When O-vacancy defect in an a-In-Si-O film composition of In:Si = 14:1 (atomic) (mean for 5 oxygen sites, each surrounded by 3 In) is calculated with HSE (remark: a learned potential made the glass; probably too shallow; leaves out levels buried in the valence band; some of its traps are shallow in r2SCAN, and may ionise in a larger cell), the E_d − E_C (filled KS defect level), q = 0 is -1.06 eV. When the aqueous oxidation of the Ge-Ge bond of GeH3-GeH3 (a cluster model of germanium) by ClO⁻ (3 further explicit waters, etchant at 1 mol/L, one-step oxidation) is calculated with LC-ωPBE-D3(BJ)/SMD//B3LYP-D4 (remark: this method missed its lab check), the ΔG(separated reactants → reactant complex) at 25 °C is 32.3 kJ mol⁻¹, the Gibbs energy of the transition state relative to the separated reactants (2 Ge-O bonds form, Ge-Ge breaks and O-Cl breaks, 25 °C) is 161.0 kJ/mol and the relative Gibbs energy of the post-reaction complex (25 °C, separated reactants as zero) is -307.8 kJ mol⁻¹. When a complex of gallium incorporated on the silicon sublattice and a vacant silicon site in zinc blende Si0.5Ge0.5 (an ordered alloy, charge 0, spin 1/2, about C1 symmetry, nucleus: Si with 4 Ge at 2.39 to 2.43 Å, 5.95 Å from the atom with the most spin) is calculated with r²SCAN on HSE06 geometries, the atomic spin population (Voronoi partitioning) is 0.040 electrons. We ran r²SCAN+rVV10 on the band of the symmetric C-H stretch of CH3 bonded to N (6 modes per cell) at the reacting site after the step Al-O-H* + Hf(NMe2)4 → Al-O-Hf(NMe2)3* + HNMe2 (earlier: AlMe3 monomer binds at O-H and loses Me as CH4, then H2O replaces the grafted group's Me with OH, releasing CH4 (twice)) on hydroxylated α-cristobalite SiO2(101) (single silanols, 4.9 OH/nm²) (1.6 nm² surface cell) (remark: such values missed their lab check in r2SCAN+rVV10; the product may have lower forms) and found that its harmonic wavenumber of the lowest mode in the band is 2930 cm-1 and its highest harmonic frequency in the band is 2955 cm-1. When the MoSSe/MoSSe bilayer (AbA BcB, bottom layer Se-Mo-S, top layer S-Mo-Se, both read upward) (compressed along the stacking direction at 8 GPa, stacking written bottom first, anions in caps) is calculated with rev-vdW-DF2 (remark: not checked against measurements), the valence band edge referenced to the upper vacuum level is -4.429 eV and the CB edge position vs. top vacuum level is -4.091 eV. When the etch step *RuOCl + *Cl → RuOCl2(g) (the Ru is an adatom, and takes Cl from the terrace) on Ru(10-10) with 6.5 Cl/nm² on the terrace (0.92 nm² supercell) is calculated with rev-vdW-DF2//r²SCAN+rVV10 (remark: not checked against measurements; its electronic state is in doubt; r2SCAN+rVV10's magnetism here may be an artefact), the ΔE_rxn (to adsorbed products) is 0.35 eV and the reaction energy to the adsorbed product in its most stable configuration found is 0.22 eV. When the chlorine interstitial in W2C (space group P-31m) (p(HCl) = p(H2) = 1 bar, assuming no compound formation) is calculated with r²SCAN (remark: not checked against measurements), the log10 of the chlorine solubility (atoms per host atom) at 100 °C is -90.6, the log10 of the chlorine solubility (atoms per host atom) at 400 °C is -52.9 and the log10 of the chlorine solubility (atoms per host atom) at 800 °C is -35.3. When a Ga atom (bonded to 4 O at 1.87 to 1.90 Å) in amorphous In-Ga-Zn oxide (In:Ga:Zn = 2:1:1) (defect-free, quenched sample 8) is calculated with r²SCAN with semicore states (remark: such values missed their lab check; a learned potential made the glass), the ⁷¹Ga quadrupolar coupling constant C_Q is -14.1 MHz. We ran transition-state theory with Eckart tunneling on ωB97M-V//ωB97X-D3(BJ) on the gas-phase reaction of Ru(CO)3 with GeH4 giving the oxidative-addition product RuH(GeH3)(CO)3 (remark: this method missed its lab check on rates; in ωB97M-V at 300 °C it's limited by collisions, so only an upper bound; overstated, as the saddle lies below the reactants; may be far slower at low pressure) and found that its log10 k at 100 °C (high-pressure limit, k in cm³ molecule⁻¹ s⁻¹) is -9.5, its log10 k at 200 °C (high-pressure limit, k in cm³ molecule⁻¹ s⁻¹) is -9.5, its log10 k at 300 °C (high-pressure limit, k in cm³ molecule⁻¹ s⁻¹) is -9.4 and its log10 k at 400 °C (high-pressure limit, k in cm³ molecule⁻¹ s⁻¹) is -9.4. We ran r²SCAN with semicore states on a Zn atom (bonded to 4 O at 1.93 to 2.05 Å) in amorphous In-Ga-Zn-O (In:Ga:Zn = 1:3:6) (defect-free quenched configuration #5) (remark: such values missed their lab check; a learned potential made the glass) and found that its ⁶⁷Zn NQCC (C_Q) is -17.3 MHz. When one Cu atom adsorbed on the Au(111) slab with an applied equibiaxial tensile strain of 1.5% is calculated with r²SCAN+rVV10, the nearest-neighbor Au distance at the saddle point of the minimum-barrier hop is 2.43 angstrom, the h_TS of the easiest hop (zero at the clean surface's outermost atom) is 1.67 angstrom, the q_Bader(TS), lowest-barrier hop is 0.31 e and the absolute Hirshfeld spin moment of the adatom at the saddle point of the easiest hop is 0.00 Bohr magnetons. We ran DD-PBE0 on HSE06 geometries on a complex of lanthanum incorporated on the hafnium sublattice and titanium incorporated on the hafnium sublattice in ordered Hf0.5Zr0.5O2 (space group Pc) (polar orthorhombic phase, Hf and Zr in alternate (001) planes, charge 0, spin 1/2, about C1 symmetry, nucleus: O with 2 Hf at 2.05 to 2.13 Å and 1 Zr at 2.18 Å, 2.68 Å from the atom with the most spin) (remark: a lower, rearranged state exists) and found that its isotropic part of the ¹⁷O hyperfine tensor is -6.51 MHz, its axial component of the ¹⁷O hyperfine tensor, (A∥ − A_iso)/2 is -7.02 MHz, its ¹⁷O quadrupole coupling constant is 0.99 MHz and its atomic spin population (Voronoi partitioning) is 0.040 electrons.